We ran G0W0 from r2SCAN, before the exciton on rubidium scandium oxide (RbScO2) [R-3m] and found that its theoretical G0W0 band gap without excitonic effects is 5.77 eV.
We ran r2SCAN on TaWOs3Ir3 intermetallic [P6_3/mmc] and found that its net spin moment is 0.00 μB/atom.
We ran r2SCAN+U on mercury manganese oxide (HgMn2O4) [I4_1/a] and found that its net spin moment is 1.14 μB/atom.
We ran r2SCAN on Gd4CON2 [R-3m] (remark: the magnetic order is undecided) and found that its net spin moment is 0.00 μB/atom.
We ran r2SCAN+U on potassium mercury nickel fluoride (K2HgNiF6) [Fm-3m] and found that its density ρ is 4.87 g cm⁻³ and its energy above the convex hull of competing phases is 29 meV atom⁻¹.
When platinic bromide [I4_1/a] (gap: HSE06, wavelength: 589, thickness: 500) is calculated with r2SCAN+rVV10, the theoretical Kane parameter E_p for the transition across the lowest direct bandgap is 0.17 eV.
We ran r2SCAN on LaMn2CAs [Cmcm] and found that its net spin moment is 0.00 μB/atom.
We ran PBE on Sr2Pt intermetallic [Pca2_1] and found that its volume per atom is 34.7 Å³ per atom.
We ran r2SCAN on NaEuAu2 intermetallic [Amm2] and found that its density ρ is 9.24 g cm⁻³, its energy above the convex hull of competing phases is 21 meV atom⁻¹, its E_coh is 3.14 eV/atom and its DOS(E_F) is 0.46 per eV per atom.
When cubic EuHfO3 is calculated with PBE, the volume per atom is 14.2 Å³ per atom.
We ran r2SCAN fit to orders, mean field on iron(III) oxyfluoride [Pmn2_1] (transition: Néel) and found that its Néel temperature in the mean-field approximation from a fit to the energies of magnetic configurations is 1088 K.
When SmZn4 intermetallic [I4/mmm] is calculated with PBE, the E_form is -0.32 eV/atom.
When Ti5O8(SO4)2 [I222] is calculated with HSE06, the theoretical bandgap energy is 5.00 eV.
We ran r2SCAN on MgMn6Ga4Sn2 intermetallic [P6/mmm] and found that its net spin moment is 0.00 μB/atom.
When Ra2BaUO6 [P-1] is calculated with r2SCAN, the net spin moment is 0.00 μB/atom.
We ran the Bethe-Salpeter equation (on r2SCAN's bands, from HSE06's gap) on K3BP2 [Immm] (gap: HSE06) and found that its E_opt (lowest bright exciton, band gap from HSE06) is 2.26 eV.